According to r2SCAN+rVV10, one W atom on free-standing monolayer h-BN with a single B vacancy, at 2% biaxial tension (remark: this method missed its lab check) has an E_sheet + E_free atom − E_sheet+atom at the most stable site of 10.51 eV, an E_TS (through-sheet penetration, free atom = 0) of -9.38 eV, a ΔE at the most stable site vs. bulk W of -2.15 eV, an E_f of the penetration transition state (μ_W = bulk W) of -1.02 eV, an energy at the global minimum site vs. adatom on the pristine sheet of -10.13 eV and a relative energy of the pass-through transition state (zero: adatom on pristine sheet) of -9.00 eV.
At the rev-vdW-DF2 on r2SCAN+rVV10 geometries level, V on free-standing graphene with a 21.8° tilt GB (5-7 defects) (remark: the same calculation in r2SCAN+rVV10 missed its lab check) shows an E_sheet + E_free atom − E_sheet+atom at the most stable site of 1.97 eV, an E_TS (through-sheet penetration, free atom = 0) of 1.98 eV, an energy at the global minimum site vs. adatom on the pristine sheet of -0.71 eV and a relative energy of the pass-through transition state (zero: adatom on pristine sheet) of 3.24 eV.
According to RPBE on rescaled r2SCAN geometries, the W_Cu-H_i pair in Cu (Fm3̄m, no. 225) (supercell of 108 sites, pair distance 3.23 Å, 3 shared host neighbours, H with 6 neighbouring Cu) (remark: not checked against measurements) has a binding energy (positive for attraction) of -0.120 eV.
According to HSE06+rVV10 on r2SCAN+rVV10 geometries, isolated indium atom on a free-standing hexagonal BN monolayer with a quadruple vacancy, formed by removing one B atom and the three atoms bonded to it (remark: the same calculation in r2SCAN+rVV10 missed its lab check) has an E_sheet + E_free atom − E_sheet+atom at the most stable site of 1.10 eV, an E_TS (through-sheet penetration, free atom = 0) of 1.69 eV, an energy at the global minimum site vs. adatom on the pristine sheet of -0.79 eV and a relative energy of the pass-through transition state (zero: adatom on pristine sheet) of 1.99 eV.